Relaxed structures from a DFT study of F on N's site at the threading mixed (a+c) dislocation in GaN (P63mc)

They can include metastable forms and reference structures, such as a clean host or a free molecule. Learned potentials proposed many of the starting structures, and made any amorphous part.

The defect in the dipole's cell (FGa336N335), relaxed in r2SCAN:
672
Lattice="19.2073 -19.3712 2.4399 18.9034 19.3712 -3.2153 0 0 10.3674" pbc="T T T"
N 21.721 9.212 -1.768
N 16.99 11.98 -1.818
N 23.353 11.992 -1.782
N 20.195 11.976 -1.732
N 15.65 14.824 -1.73
N 18.807 14.755 -1.619
N 21.959 14.759 -1.614
Ga 28.044 7.448 -1.518
Ga 13.71 10.123 -1.519
Ga 15.306 7.276 -1.364
Ga 26.457 10.162 -1.374
N 20.652 17.537 -1.401
N 17.483 17.571 -1.39
Ga 24.917 7.423 -1.209
Ga 16.916 10.104 -1.242
Ga 23.311 10.156 -1.174
Ga 15.401 12.94 -1.244
Ga 24.952 12.915 -1.177
Ga 26.618 4.716 -1.148
Ga 18.556 7.343 -1.13
Ga 21.764 7.384 -1.085
Ga 20.132 10.125 -1.13
Ga 18.612 12.889 -1.088
Ga 21.798 12.904 -1.069
Ga 23.507 4.648 -0.955
Ga 20.334 4.61 -0.92
Ga 17.278 15.692 -0.937
Ga 20.414 15.672 -0.904
Ga 28.581 2.085 -0.835
Ga 22.288 1.867 -0.658
Ga 25.439 1.923 -0.734
Ga 19.111 18.457 -0.678
Ga 35.33 0.968 -0.61
Ga 32.191 1.25 -0.619
Ga 19.133 1.823 -0.637
Ga 27.297 -0.778 -0.415
N 32.568 4.781 -0.379
N 7.083 4.646 -0.272
Ga 12.848 0.541 -0.125
Ga 34.165 3.779 -0.115
N 10.357 4.58 -0.102
N 8.864 7.402 -0.056
Ga 9.884 0.844 0.038
Ga 3.574 0.922 0.068
Ga 6.737 0.916 0.051
N 10.528 10.212 0.115
N 12.122 7.325 0.238
Ga 16.782 -3.799 0.306
Ga 5.447 3.699 0.273
Ga 8.656 3.668 0.34
N 29.552 4.799 0.252
N 13.724 4.407 0.416
N 27.981 7.472 0.422
Ga 7.21 6.474 0.459
N 13.743 10.154 0.457
Ga 11.929 3.577 0.567
N 15.336 7.274 0.61
N 26.41 10.185 0.571
N 12.202 -4.772 0.722
Ga 31.186 4.081 0.708
Ga 10.428 6.416 0.653
N 24.894 7.419 0.737
N 16.93 10.113 0.724
N 15.401 12.959 0.726
Ga 15.396 -6.588 0.825
F 32.057 -4.598 0.826
N 26.592 4.691 0.794
N 18.57 7.327 0.833
N 20.125 10.132 0.827
N 23.285 10.167 0.777
N 24.904 12.948 0.772
N 10.645 -7.437 0.88
Ga 31.347 -6.502 0.878
N 17.127 4.502 0.928
Ga 29.607 6.604 0.873
N 21.763 7.374 0.869
Ga 12.083 9.202 0.894
N 18.595 12.914 0.872
N 21.765 12.929 0.885
N 33.521 -1.652 1.046
N 20.359 4.58 1.04
N 23.518 4.624 0.996
Ga 13.676 6.286 1.035
N 17.199 15.722 1.026
N 28.64 2.007 1.117
Ga 28.022 9.273 1.055
N 20.36 15.706 1.052
N 7.558 -7.388 1.237
Ga 13.844 -4.063 1.18
N 25.48 1.881 1.225
Ga 15.295 9.154 1.223
Ga 13.747 11.995 1.159
Ga 12.278 -6.584 1.33
N 9.232 -4.665 1.268
N 32.24 1.321 1.322
N 16.005 1.64 1.348
N 19.159 1.781 1.322
N 22.32 1.835 1.298
Ga 26.505 6.531 1.301
Ga 24.886 9.247 1.34
N 19.064 18.494 1.276
N 30.298 -0.535 1.381
N 35.367 1.036 1.351
Ga 28.193 3.833 1.382
Ga 16.959 6.392 1.415
Ga 18.526 9.19 1.425
Ga 16.967 11.964 1.4
Ga 10.695 -9.241 1.494
N 6.177 -4.608 1.505
Ga 33.508 -3.477 1.495
N 27.339 -0.836 1.532
Ga 20.196 6.446 1.55
Ga 23.375 6.478 1.511
Ga 21.728 9.221 1.463
Ga 20.181 11.97 1.496
Ga 23.355 11.99 1.452
Ga 15.57 14.772 1.544
N 11.203 -1.983 1.564
N 21.063 -0.964 1.634
N 24.215 -0.921 1.578
Ga 15.597 3.512 1.584
Ga 18.76 14.738 1.618
Ga 21.933 14.745 1.62
N 8.066 -1.847 1.691
N 14.758 -1.362 1.699
N 17.891 -1.056 1.709
Ga 18.808 3.65 1.737
Ga 25.133 3.734 1.656
Ga 9.171 -6.504 1.779
Ga 10.836 -3.822 1.849
N 29.405 -3.543 1.841
N 4.91 -1.83 1.776
Ga 35.179 -0.83 1.79
N 12.83 0.572 1.804
Ga 21.995 3.697 1.752
N 34.143 3.862 1.82
Ga 17.46 17.539 1.836
Ga 20.625 17.516 1.828
N 23.001 -3.711 1.903
N 26.186 -3.67 1.905
Ga 32.105 -0.602 1.888
Ga 27.14 1.036 1.936
N 19.855 -3.75 1.998
N 3.603 0.946 2.023
N 6.763 0.944 2.005
N 9.899 0.887 1.989
Ga 23.958 0.951 2.004
Ga 30.343 1.441 1.984
N 23.071 -14.724 2.131
N 24.807 -6.462 2.132
Ga 7.78 -3.706 2.141
Ga 17.663 0.83 2.093
Ga 20.797 0.91 2.055
Ga 33.842 2.011 2.135
N 19.901 -14.724 2.2
N 23.266 -9.227 2.248
N 21.614 -6.49 2.166
N 16.761 -3.882 2.242
Ga 29.023 -1.704 2.204
Ga 14.651 0.579 2.246
N 5.474 3.724 2.231
N 21.629 -11.982 2.269
N 24.829 -11.967 2.253
N 20.09 -9.25 2.35
N 26.486 -9.196 2.312
N 28.059 -6.408 2.276
Ga 4.657 -3.69 2.271
Ga 22.699 -1.839 2.342
Ga 25.858 -1.789 2.3
N 8.689 3.704 2.303
N 16.782 -14.662 2.389
N 18.474 -11.972 2.431
N 18.468 -6.54 2.358
Ga 19.543 -1.884 2.418
Ga 12.879 -1.4 2.405
Ga 9.712 -1 2.39
N 7.235 6.493 2.419
Ga 19.611 -18.451 2.548
Ga 16.385 -2.036 2.523
Ga 3.366 -0.919 2.51
Ga 6.532 -0.927 2.463
N 11.962 3.603 2.525
N 31.07 3.766 2.521
N 16.936 -9.258 2.612
Ga 24.64 -4.582 2.612
Ga 27.924 -4.472 2.641
N 10.465 6.437 2.619
Ga 21.478 -15.683 2.735
N 15.336 -11.938 2.75
Ga 21.473 -4.623 2.661
Ga 11.565 1.704 2.719
Ga 8.389 1.822 2.734
Ga 5.22 1.855 2.724
Ga 18.336 -15.679 2.848
Ga 23.232 -7.37 2.819
N 15.337 -6.56 2.763
N 31.376 -6.365 2.803
Ga 18.378 -4.685 2.842
Ga 2.054 1.85 2.751
N 29.546 6.541 2.811
Ga 20.062 -12.92 2.943
Ga 23.223 -12.905 2.855
Ga 21.694 -10.153 2.93
Ga 24.872 -10.12 2.904
Ga 20.083 -7.412 2.935
Ga 26.437 -7.314 2.867
Ga 32.673 4.688 2.868
N 12.117 9.204 2.866
Ga 28.079 -10.108 3.041
N 13.787 -9.24 3.006
N 13.724 -3.776 2.997
Ga 7.102 4.62 2.95
N 13.734 6.302 3.013
N 27.972 9.244 2.995
Ga 18.55 -10.165 3.112
Ga 10.361 4.537 3.111
N 13.729 12.061 3.118
Ga 16.938 -12.889 3.178
N 12.204 -11.895 3.194
Ga 16.965 -7.441 3.225
Ga 29.65 -7.276 3.176
N 26.449 6.488 3.244
Ga 8.849 7.387 3.162
N 15.313 9.17 3.194
N 12.215 -6.526 3.269
Ga 15.313 -4.722 3.32
N 28.099 3.741 3.321
N 24.856 9.232 3.286
Ga 10.483 10.202 3.331
Ga 15.413 -10.145 3.443
N 10.638 -9.206 3.435
N 33.265 -3.533 3.366
N 16.981 6.379 3.38
Ga 12.079 7.302 3.448
N 18.533 9.193 3.386
N 21.718 9.214 3.416
N 16.971 11.991 3.365
N 23.348 11.994 3.402
Ga 31.629 -4.563 3.508
N 15.535 3.523 3.523
Ga 29.698 4.744 3.495
N 20.183 6.426 3.506
N 23.34 6.448 3.461
N 20.184 11.982 3.453
N 15.505 14.833 3.493
Ga 13.831 -12.804 3.591
N 25.068 3.682 3.602
N 18.753 14.765 3.576
N 21.94 14.762 3.573
Ga 13.839 -7.446 3.665
N 9.109 -6.461 3.723
N 35.132 -0.819 3.743
N 18.764 3.621 3.695
N 21.944 3.656 3.705
Ga 13.759 4.42 3.651
Ga 28.043 7.447 3.666
Ga 13.682 10.155 3.679
N 10.738 -3.736 3.784
N 32.102 -0.6 3.822
Ga 15.3 7.286 3.821
Ga 26.456 10.162 3.81
N 20.642 17.536 3.784
N 17.464 17.567 3.792
Ga 12.267 -10.109 3.864
N 27.08 0.978 3.894
N 30.288 1.332 3.923
Ga 16.906 10.111 3.942
Ga 15.36 12.933 3.947
Ga 12.351 -4.727 3.968
N 17.613 0.79 4.043
N 20.742 0.861 4.008
N 23.895 0.898 3.96
Ga 26.62 4.713 4.036
Ga 24.917 7.422 3.975
Ga 23.309 10.156 4.01
Ga 24.949 12.915 4.007
Ga 10.712 -7.417 4.125
N 7.71 -3.656 4.086
N 33.841 2.081 4.085
Ga 17.083 4.553 4.142
Ga 18.554 7.346 4.054
Ga 21.763 7.385 4.099
Ga 20.127 10.129 4.054
Ga 18.594 12.894 4.099
Ga 21.791 12.905 4.116
N 4.598 -3.649 4.222
N 28.969 -1.779 4.182
N 14.613 0.551 4.179
Ga 23.51 4.645 4.228
N 22.646 -1.891 4.296
N 25.809 -1.847 4.254
Ga 33.495 -1.719 4.312
N 12.823 -1.323 4.34
N 9.651 -0.947 4.349
Ga 20.335 4.61 4.264
Ga 17.184 15.698 4.255
Ga 20.384 15.673 4.281
N 19.49 -1.939 4.372
N 6.473 -0.879 4.418
Ga 25.451 1.911 4.449
Ga 28.591 2.079 4.352
N 19.64 -18.419 4.505
Ga 7.584 -7.387 4.478
Ga 9.262 -4.691 4.513
N 16.381 -2.114 4.473
N 3.312 -0.879 4.464
Ga 19.135 1.823 4.547
Ga 22.294 1.865 4.525
Ga 19.095 18.452 4.507
N 21.421 -4.667 4.612
N 24.609 -4.625 4.569
N 27.89 -4.556 4.626
Ga 30.304 -0.54 4.631
Ga 35.342 0.977 4.582
Ga 32.193 1.248 4.561
Ga 15.983 1.714 4.571
N 21.498 -15.659 4.689
Ga 6.169 -4.623 4.742
N 11.502 1.79 4.677
N 2.005 1.889 4.705
N 5.175 1.895 4.679
N 8.35 1.872 4.691
N 18.346 -15.642 4.797
N 23.234 -12.89 4.81
N 23.208 -7.389 4.774
N 26.439 -7.341 4.833
N 18.3 -4.743 4.786
Ga 11.151 -2.071 4.797
Ga 24.204 -0.889 4.809
Ga 27.346 -0.816 4.752
N 32.57 4.784 4.804
N 20.056 -12.903 4.893
N 21.68 -10.153 4.881
N 24.879 -10.12 4.862
N 20.037 -7.433 4.882
Ga 8.035 -1.881 4.918
Ga 14.731 -1.282 4.937
Ga 17.875 -0.996 4.931
Ga 21.045 -0.926 4.86
N 7.084 4.647 4.912
N 28.11 -10.107 5.007
Ga 4.882 -1.851 5.005
N 16.91 -12.865 5.12
N 18.515 -10.165 5.057
N 29.713 -7.286 5.136
Ga 22.989 -3.677 5.129
Ga 26.188 -3.633 5.108
Ga 12.849 0.541 5.058
Ga 34.166 3.779 5.069
N 10.358 4.582 5.082
N 8.864 7.405 5.13
N 16.896 -7.473 5.168
Ga 19.848 -3.71 5.23
Ga 9.886 0.845 5.221
Ga 6.739 0.916 5.235
Ga 18.102 -17.501 5.263
N 15.195 -4.814 5.257
Ga 29.423 -3.525 5.283
Ga 3.577 0.923 5.253
N 10.524 10.222 5.306
Ga 19.955 -14.755 5.434
Ga 23.108 -14.748 5.361
N 15.358 -10.161 5.383
Ga 21.615 -6.461 5.398
Ga 24.789 -6.427 5.361
N 31.334 -4.406 5.371
N 29.552 4.803 5.433
N 12.121 7.332 5.423
N 13.766 -12.841 5.531
Ga 21.66 -11.99 5.502
Ga 24.838 -11.972 5.478
Ga 23.271 -9.213 5.478
Ga 26.469 -9.183 5.532
Ga 28.009 -6.362 5.497
Ga 16.785 -3.799 5.489
Ga 5.448 3.7 5.457
Ga 8.657 3.669 5.524
Ga 16.857 -14.71 5.63
Ga 20.117 -9.239 5.586
N 13.764 -7.481 5.604
Ga 18.49 -6.511 5.599
N 13.724 4.411 5.6
Ga 7.211 6.476 5.643
N 27.981 7.473 5.605
N 13.724 10.19 5.647
Ga 18.526 -11.988 5.67
N 12.204 -10.137 5.803
Ga 11.93 3.579 5.75
Ga 10.428 6.42 5.835
N 15.331 7.286 5.793
N 26.409 10.186 5.754
Ga 16.984 -9.268 5.854
N 12.201 -4.772 5.905
Ga 31.187 4.089 5.889
N 24.892 7.421 5.92
N 16.925 10.122 5.906
N 15.384 12.965 5.91
Ga 15.402 -11.972 5.991
Ga 15.396 -6.588 6.008
Ga 31.27 -6.291 5.98
N 26.591 4.694 5.977
N 18.568 7.331 6.016
N 20.122 10.135 6.01
N 23.284 10.168 5.96
N 24.902 12.948 5.955
N 10.645 -7.437 6.064
N 17.125 4.506 6.111
Ga 29.607 6.606 6.057
N 21.761 7.376 6.052
Ga 12.081 9.213 6.075
N 18.584 12.915 6.057
N 21.761 12.929 6.069
Ga 13.844 -9.271 6.249
N 20.358 4.582 6.223
N 23.516 4.627 6.178
Ga 13.675 6.292 6.217
Ga 28.022 9.274 6.238
N 17.143 15.723 6.205
N 20.341 15.705 6.234
N 33.484 -1.69 6.26
N 28.639 2.015 6.301
Ga 13.684 12.08 6.292
Ga 12.273 -11.934 6.437
N 7.556 -7.387 6.421
Ga 13.844 -4.063 6.363
N 25.474 1.887 6.404
Ga 15.284 9.175 6.398
Ga 12.277 -6.584 6.513
N 9.23 -4.665 6.453
N 35.357 1.018 6.54
N 32.235 1.327 6.501
N 16.004 1.642 6.531
N 19.158 1.782 6.505
N 22.318 1.837 6.481
Ga 26.504 6.534 6.484
Ga 24.885 9.249 6.523
N 19.049 18.49 6.461
Ga 33.119 -3.565 6.569
N 30.283 -0.528 6.558
Ga 28.192 3.84 6.565
Ga 16.956 6.398 6.597
Ga 18.52 9.195 6.607
Ga 21.726 9.223 6.646
Ga 16.948 11.976 6.582
Ga 23.352 11.991 6.635
Ga 10.695 -9.241 6.678
N 6.17 -4.607 6.69
N 11.202 -1.984 6.747
N 27.323 -0.822 6.695
Ga 20.194 6.448 6.733
Ga 23.373 6.48 6.694
Ga 20.173 11.973 6.678
Ga 15.447 14.8 6.662
N 21.061 -0.962 6.816
N 24.211 -0.917 6.761
Ga 15.597 3.514 6.767
Ga 25.131 3.739 6.838
Ga 18.725 14.744 6.788
Ga 21.922 14.747 6.8
N 8.064 -1.847 6.875
N 14.758 -1.361 6.882
N 17.891 -1.055 6.892
Ga 18.806 3.652 6.92
Ga 21.993 3.699 6.934
Ga 9.169 -6.504 6.963
Ga 10.834 -3.822 7.033
N 4.905 -1.83 6.96
Ga 35.146 -0.861 6.98
N 12.829 0.572 6.987
N 34.142 3.86 7.003
Ga 17.435 17.534 7.014
Ga 20.614 17.515 7.009
N 22.997 -3.709 7.083
N 26.17 -3.667 7.066
Ga 32.09 -0.591 7.072
Ga 27.13 1.048 7.111
N 18.052 -17.459 7.217
N 19.855 -3.749 7.181
N 29.343 -3.496 7.175
N 3.6 0.945 7.208
N 6.762 0.943 7.189
N 9.899 0.886 7.173
Ga 20.795 0.911 7.238
Ga 23.954 0.954 7.187
Ga 30.343 1.459 7.171
N 23.073 -14.723 7.315
N 21.614 -6.49 7.35
N 24.806 -6.461 7.32
Ga 7.776 -3.707 7.325
Ga 17.662 0.831 7.277
Ga 33.84 2.008 7.318
N 19.903 -14.722 7.383
N 24.829 -11.966 7.436
N 23.266 -9.227 7.432
N 16.761 -3.881 7.425
Ga 28.977 -1.631 7.425
Ga 14.651 0.58 7.43
N 5.474 3.723 7.415
N 21.63 -11.981 7.453
N 20.09 -9.249 7.533
N 26.485 -9.196 7.494
N 18.468 -6.539 7.542
N 28.048 -6.4 7.463
Ga 4.646 -3.69 7.455
Ga 22.694 -1.838 7.525
Ga 25.849 -1.784 7.478
N 8.689 3.704 7.487
N 16.783 -14.661 7.573
N 18.474 -11.971 7.615
Ga 19.541 -1.883 7.601
Ga 12.879 -1.4 7.588
Ga 9.71 -1 7.574
Ga 6.529 -0.927 7.647
N 7.236 6.495 7.603
Ga 19.617 -18.449 7.734
Ga 16.384 -2.035 7.707
Ga 3.359 -0.921 7.694
N 11.962 3.602 7.709
N 31.068 3.767 7.7
N 16.936 -9.257 7.796
Ga 21.47 -4.623 7.844
Ga 24.628 -4.579 7.794
N 10.465 6.437 7.802
Ga 21.479 -15.682 7.919
N 15.337 -11.936 7.933
N 15.337 -6.559 7.947
Ga 27.835 -4.479 7.855
Ga 11.565 1.703 7.903
Ga 2.05 1.848 7.935
Ga 8.389 1.822 7.918
Ga 5.218 1.854 7.908
Ga 18.339 -15.676 8.033
Ga 23.224 -12.905 8.039
Ga 23.23 -7.37 8.004
N 31.33 -6.249 7.951
Ga 18.377 -4.685 8.026
N 29.546 6.541 7.994
Ga 20.063 -12.919 8.127
Ga 21.694 -10.153 8.114
Ga 24.872 -10.121 8.088
Ga 20.083 -7.411 8.119
Ga 26.436 -7.318 8.055
Ga 7.102 4.62 8.134
Ga 32.673 4.685 8.052
N 12.123 9.202 8.05
Ga 28.081 -10.101 8.222
N 13.787 -9.24 8.189
N 13.723 -3.776 8.18
N 13.736 6.3 8.196
N 27.973 9.244 8.179
Ga 18.55 -10.164 8.296
Ga 29.681 -7.245 8.323
Ga 10.361 4.536 8.294
Ga 8.851 7.387 8.345
N 13.779 12.027 8.279
Ga 16.938 -12.888 8.362
N 12.205 -11.894 8.377
Ga 16.965 -7.441 8.409
N 26.449 6.49 8.428
N 15.331 9.155 8.371
N 12.215 -6.526 8.453
Ga 15.313 -4.721 8.504
N 33.036 -3.582 8.541
N 28.096 3.748 8.503
N 24.858 9.232 8.47
Ga 10.485 10.193 8.512
Ga 15.413 -10.144 8.626
N 10.638 -9.206 8.619
Ga 31.061 -4.311 8.632
N 16.985 6.375 8.562
N 23.34 6.45 8.644
Ga 12.08 7.297 8.631
N 18.54 9.188 8.569
N 15.535 3.523 8.707
Ga 29.699 4.744 8.68
N 20.184 6.425 8.689
Ga 13.832 -12.802 8.775
Ga 13.839 -7.446 8.848
N 25.063 3.689 8.784
Ga 13.758 4.417 8.834
N 9.108 -6.461 8.906
N 35.1 -0.833 8.929
N 18.764 3.621 8.878
N 21.942 3.658 8.888
Ga 12.267 -10.108 9.047
N 10.737 -3.736 8.968
N 32.075 -0.585 9.007
N 23.887 0.904 9.143
N 27.058 1.001 9.071
N 30.284 1.353 9.111
Ga 12.351 -4.727 9.151
N 17.611 0.79 9.226
N 20.738 0.862 9.191
Ga 10.711 -7.417 9.309
N 7.707 -3.656 9.27
N 33.836 2.082 9.267
Ga 17.084 4.551 9.325
N 4.592 -3.65 9.405
N 25.783 -1.837 9.435
Ga 33.438 -1.763 9.443
N 28.889 -1.674 9.364
N 14.612 0.552 9.363
N 22.632 -1.89 9.478
N 12.822 -1.323 9.523
N 9.65 -0.947 9.533
N 19.484 -1.939 9.555
N 3.306 -0.88 9.648
N 6.47 -0.88 9.602
N 19.635 -18.423 9.689
Ga 7.583 -7.387 9.662
Ga 9.26 -4.691 9.696
N 16.378 -2.115 9.657
N 21.409 -4.669 9.795
N 24.577 -4.623 9.752
N 27.762 -4.555 9.809
Ga 30.284 -0.52 9.825
Ga 15.982 1.714 9.754
N 21.497 -15.661 9.873
Ga 6.165 -4.622 9.925
N 11.5 1.789 9.861
N 2.001 1.887 9.888
N 5.173 1.894 9.863
N 8.348 1.871 9.874
N 18.344 -15.648 9.982
N 23.234 -12.89 9.993
N 24.88 -10.121 10.046
N 23.208 -7.391 9.958
N 26.446 -7.344 10.02
N 18.295 -4.744 9.97
Ga 11.15 -2.071 9.981
Ga 21.037 -0.925 10.045
Ga 24.186 -0.884 9.991
N 20.055 -12.905 10.077
N 21.68 -10.154 10.065
N 20.036 -7.434 10.066
Ga 8.033 -1.881 10.101
Ga 14.729 -1.282 10.12
Ga 17.871 -0.995 10.115
N 18.515 -10.166 10.241
N 28.114 -10.101 10.191
Ga 4.878 -1.852 10.188
N 16.91 -12.867 10.303
N 29.753 -7.252 10.323
Ga 22.971 -3.676 10.315
Ga 26.137 -3.622 10.314
Ga 29.364 -3.5 10.251
Ga 18.094 -17.509 10.447
N 16.895 -7.474 10.352
N 15.193 -4.815 10.441
Ga 19.841 -3.71 10.415
Ga 23.108 -14.749 10.544
Ga 24.79 -6.425 10.541
Ga 19.953 -14.757 10.618
N 15.357 -10.162 10.567
Ga 21.614 -6.462 10.581
N 13.766 -12.843 10.715
Ga 21.659 -11.991 10.686
Ga 24.838 -11.973 10.662
Ga 23.271 -9.214 10.661
Ga 26.469 -9.181 10.718
Ga 28.007 -6.336 10.678
Ga 16.856 -14.712 10.814
Ga 20.116 -9.24 10.77
N 13.764 -7.481 10.788
Ga 18.49 -6.511 10.783
Ga 18.525 -11.989 10.854
N 12.205 -10.137 10.987
Ga 16.984 -9.268 11.038
Ga 15.402 -11.974 11.175
Ga 13.845 -9.271 11.433
Ga 12.274 -11.934 11.62
N 18.045 -17.464 12.4
